Compound  Symmetry  System  Method  Remark  Result
Ti3W4  R-3m  (0001) surface, 6.3 Å film  hybrid DFT (HSE06)  doubtful: it includes the strain energy of another functional's geometry  surface energy 3.61 J/m²
Ti3V2N4  C2/m  (110) surface, 11.1 Å film  hybrid DFT (HSE06)  -  density of states within about 0.2 eV of the Fermi level 0.193 states/eV per atom
TiMo$_2$RuN$_4$  P$\bar{3}$m1  B$_\text{N}$ (next to 3 Mo and 3 Ru), 1 in 16  HISS  -  density of states within about 0.4 eV of the Fermi level 0.287 states/eV per atom
Ga5N2As2Sb  R3m  (11-20) surface, 3.7 Å film  WC  -  electron affinity 3.56 eV
MgCdSn$_2$O$_6$  R3  -  DFT-PBEsol  -  longitudinal speed of sound in a polycrystal 5.927 km/s; transverse speed of sound in a polycrystal 3.081 km/s; elastic Debye temperature 446.7 K
Ag$_2$HgSiS$_4$  I$\bar{4}$2m  In$_\text{Hg}$, 1 in 4  DFT (r2SCAN)  doubtful  theoretical widest gap near the Fermi level 0.339 eV
Zr$_4$Fe$_3$RuCo$_{16}$  P$\bar{4}$3m  -  DFT (r2SCAN)  -  density 8.539 g/cm³; mean distance to the nearest neighbour 2.513 Å; lattice constant a 6.743 Å; mean distance from Fe to its 16 nearest neighbours 2.826 Å; mean distance from Ru to its 16 nearest neighbours 2.827 Å
Nb$_4$ZnSnC$_2$(11$\bar{2}$0) surface  P$\bar{6}$m2  7.9 Å film  N12  -  work function 3.41 eV
SrSiAs$_2$  -  (110)-oriented film, about 10 Å thick (on the ordered crystal's own axes), with P for the outermost As  HLE16  -  electron affinity 3.65 eV
Ni$_3$Cu$_2$Ga(100) surface  Cmmm  3.7 Å film  HSEsol+SOC  -  theoretical band gap 0.00 eV
Ta$_2$Mo$_2$Se$_5$Te$_3$  P3m1  v$_\text{Se}$ (q = 0) (site 2 of 5), 36-atom cell, from the pure elements  MACE-MPA-0 (machine-learned potential)  doubtful: it includes the strain energy of another functional's geometry  formation energy 2.80 eV
AgCu$_3$(110) surface  P4/mmm  5.7 Å film  DFT (LDA)  -  work function 4.75 eV
HfNi$_6$Ge$_6$  P6/mmm  -  DFT-PBEsol  without LO-TO splitting  highest zone-center phonon frequency 347 cm⁻¹
HfNbMn$_2$  P4/mmm  -  DFT-PBEsol  -  density of states within about 0.4 eV of the Fermi level 0.850 states/eV per atom; spin polarisation near the Fermi level -16.79 %; largest spin moment on one atom 0.291 μB
Hf$_6$MnSn$_2$  P$\bar{6}$2m  Ga$_\text{Sn}$, 1 in 6  DFT-PBEsol  doubtful  substitution energy 0.07 eV
PdAu$_2$Sn$_2$  C2/c  -  DFT (r2SCAN)  -  lattice constant a 9.057 Å; lattice constant b 6.733 Å; lattice constant c 6.991 Å; density 12.28 g/cm³; mean distance to the nearest neighbour 2.801 Å; β of the conventional cell 110.6 °